Simulation summary

Crystal; Space group; System; expt.; Functional; Remark; Electron effective mass [m_e]
MgPb3Se3Te; Pmm2; -; -; N12; doubtful: the gap is so narrow that the bands may be inverted; 0.12
PbAg2GeS3Se; P21; -; -; r2SCAN meta-GGA; -; 0.54
C6Br4O6Ru2; C2/m; +3.6% shear strain between [100] and [010]; -; optB88-vdW; doubtful; 3.70
Cs2NaYbI6; Fm-3m; -; -; r2SCAN meta-GGA; -; 0.94
LuSF; R-3m; +3.38% shear strain between [0001] and [11-20]; -; DFT (PBEsol); doubtful; 0.51
Ba2CdF6; I4/mmm; -; -; TASK; -; 0.67
Cu2ZrS3; Cc; -; -; r2SCAN meta-GGA; -; 0.80
CH7Ga3O; P-1; -; -; r²SCAN+D3(BJ); doubtful; 1.29
ZnO (zinc(II) oxide); -; +1.5% shear strain between [11-20] and [1-100]; unstrained ZnO (wurtzite, P63mc): electron mass 0.275 m_e (6 K, cyclotron resonance); r2SCAN meta-GGA; -; 0.19
cyclododecasulfur (sulphur); -; +3% biaxial strain in the (001) plane, other dimensions held; -; rev-vdW-DF2; doubtful: the result may have an error that comes from the set-up or the analysis; 0.85
CdGeO3 (cadmium metagermanate); R-3c; at 20 GPa; -; DFT-LDA; -; 0.22
Cd4HfSiO8; P2/m; -; -; mBJ; -; 0.34
Pb3Ge5Se2Te6; Cm; -; -; DFT (PBEsol); doubtful: the gap is so narrow that the bands may be inverted; 0.25
changchengite (IrBiS); -; -1.2% uniaxial strain along [001]; -; r²SCAN+D3(BJ)+SOC; -; 0.38
C14H8N2; P21; at 3 GPa; -; PBEsol+D3(BJ); doubtful: this method may have relaxed the cell to another structure than the given one; 2.09
orthorhombic tridymite (SiO2); C2221; +1.8% shear strain between [001] and [100]; SiO2 (amorphous): electron mass 0.5 m_e (film, tunnelling effective mass, thermally grown thin oxide, Fowler-Nordheim tunnelling); N12; -; 0.62
Al3B2As5; Imm2; -; -; MS0; -; 0.33
ZnSe; R3m; -; ZnSe (zincblende, F-43m): electron mass 0.17 m_e (300 K, density-of-states); r2SCAN meta-GGA; -; 0.13
Ga3AlPAs3; P3m1; +2% biaxial strain in the (10-10) plane, other dimensions held; -; SCAN+rVV10; -; 0.06
Cs2KYBr6; Fm-3m; +2.4% biaxial strain in the (001) plane; -; HSE06 hybrid DFT; -; 0.38
CB4Cl6O; R3m; +3% shear strain between [0001] and [11-20]; -; PBEsol+D3(BJ); doubtful: the result may have an error that comes from the set-up or the analysis; 3.04
Ga2TeS; R3m; -1% uniaxial strain along [1-100]; -; HSE06+D3; -; 0.20
CaO; Pm-3m; at 6 GPa; CaO (phase not stated) at ambient pressure: electron mass 0.5 m_e (700 K, Hall mobility); DFT (PBEsol); -; 0.55
In2HfBr2I4; C2/m; +1.5% biaxial strain in the (100) plane; -; HSE06 hybrid DFT; -; 1.07